First-principles data

Calculations on Sn₂CSi₅ (#35) with MACE-MPA-0 (machine-learned potential) yield a VRH shear modulus G of 23.97 GPa, a VRH Young's modulus of 64.13 GPa, a Poisson's ratio (Voigt–Reuss–Hill average) of 0.338, a Vickers hardness (empirical model) of 3.620 GPa, a polycrystalline longitudinal sound velocity of 5.006 km/s and a transverse elastic wave velocity in the polycrystal of 2.479 km/s.